formula; symmetry; system; functional; result
Al7P4Sb3; #146; -; GGA-PBEsol; V/N 23.8 A^3/atom
W3Ni4; I4/mmm; -; OFR2; density of states within about 0.2 eV of the Fermi energy 0.931 states/eV per atom
La4PtO8; Cmmm; at 3 GPa; GGA-PBEsol; electron effective mass 0.57 m₀
Au-Zn-Sn compound Au12Zn3Sn; #123; -; PET-OMAD-S (machine-learned potential); "elastic stiffness c11 156.5 GPa; elastic stiffness c12 132.5 GPa; elastic stiffness c13 129.6 GPa; elastic stiffness c33 147.5 GPa; elastic stiffness c44 -0.12 GPa"